First-principles data

With SevenNet-0 (machine-learned potential), we obtain for RbLi₂TeF (P4/mmm) a heat of formation of -1.44 eV/atom.

With MACE-MPA-0 (machine-learned potential), we obtain for BaSrCuSb2 (Cmc21) a heat of formation of -0.71 eV/atom.

Calculations on TiNb₃Al₄ (Pm) with rSCAN (remark: doubtful: it includes the strain energy of another functional's geometry) yield a heat of formation of -0.34 eV/atom.

With HSE06, we obtain for WMo2Si6 (C222) (remark: doubtful: it includes the strain energy of another functional's geometry) a heat of formation of -0.45 eV/atom.

With PBEsol, we obtain for K₂CdBr₃Cl (Cm) a heat of formation of -1.51 eV/atom.

With LDA, we obtain for Rb₃Sc₃Te₄Se₂ (C2/m) (remark: doubtful: it includes the strain energy of another functional's geometry) a heat of formation of -1.36 eV/atom.

With r2SCAN, we obtain for SrIrZn (Imma) a heat of formation of -0.30 eV/atom.

Calculations on Sr2CaMg3 (P4/mmm) with PBEsol yield a heat of formation of -0.07 eV/atom.

With LDA, we obtain for KSnFI2 (P21/m) a heat of formation of -1.73 eV/atom.

Calculations on ZnNbCu₄ (F4̄3m) with PET-OMat-S (machine-learned potential) yield a heat of formation of 0.10 eV/atom.

With HSE06, we obtain for HgGeO₃ (R3̄c) (remark: doubtful: it includes the strain energy of another functional's geometry) a heat of formation of -1.00 eV/atom.

Calculations on SrHOI (P6₃mc) with LDA yield a heat of formation of -2.16 eV/atom.

Calculations on Ga₂SeTeS (Cc) with r2SCAN yield a heat of formation of -0.62 eV/atom.

Calculations on Cs₂SrZnBr₆ (Fm3̄m) with HSE06 yield a heat of formation of -1.81 eV/atom.

With PBEsol, we obtain for InNbO3 (R3m) a heat of formation of -2.04 eV/atom.

With MACE-MPA-0 (machine-learned potential), we obtain for Sc₂HfP₂ (Immm) a heat of formation of -1.05 eV/atom.

With PET-MAD-S 1.6 (machine-learned potential), we obtain for Ga₅AlSb₅As (P3m1) a heat of formation of -0.26 eV/atom.

With PET-OMat-S (machine-learned potential), we obtain for Sn₂Pb₂CGe₃ (Pmm2) a heat of formation of 0.50 eV/atom.

Calculations on Mg₂PtO₄ (Pbam) with MACE-MPA-0 (machine-learned potential) yield a heat of formation of -1.90 eV/atom.

Calculations on Ag₄LaY (F4̄3m) with r2SCAN yield a heat of formation of -0.16 eV/atom.

With r2SCAN, we obtain for Ti₃WIr₂ (P4/mmm) a heat of formation of -0.69 eV/atom.

Calculations on CaMg₂Ga₂N₄ (Cm) with r2SCAN+SOC yield a heat of formation of -0.83 eV/atom.

With r2SCAN, we obtain for ScSb₂ (I4/mcm) a heat of formation of -0.60 eV/atom.

Calculations on Be₂ZnSe₂Te (I4̄m2) with r2SCAN+SOC yield a heat of formation of -0.71 eV/atom.

Calculations on Ba₂SiF₈ (C2/m) with SCAN+rVV10 yield a heat of formation of -3.91 eV/atom.

Calculations on Au₄SnSb (P4mm) with PBEsol yield a heat of formation of -0.05 eV/atom.

Calculations on NaKSeO₄ (I4̄) with PBEsol yield a heat of formation of -1.42 eV/atom.

Calculations on CsHgInBr₆ (P312) with PET-OMat-S+D3(BJ) (machine-learned potential) yield a heat of formation of -1.18 eV/atom.

With r2SCAN, we obtain for Ga₂In₅P₇ (Imm2) a heat of formation of -0.40 eV/atom.

Calculations on Sb₆O₈S (R3̄) with r2SCAN yield a heat of formation of -1.22 eV/atom.

Calculations on Ga₂Al₂B₃P₇ (I4̄m2) with r2SCAN+D3(BJ)-ATM yield a heat of formation of -0.33 eV/atom.

Calculations on Si2Ge3C (Imm2) with LDA yield a heat of formation of 0.32 eV/atom.